Simulation summary

Within ωB97M-V/SMD//B3LYP-D4, the second intermediate of Si-Si bond cleavage by F⁻ in water, computed on the Si(SiH$_3$)F$_2$-SiH$_3$ cluster model of silicon (1 further explicit water, etchant at 1 mol/L, associative path; at this point: with the bond broken and a new group on the center) is found to have a Wiberg bond order between the central Si and the leaving Si of 0.03, an IAO charge on the central Si atom of 1.66 e and an IAO atomic charge on the departing Si atom of -0.25 e.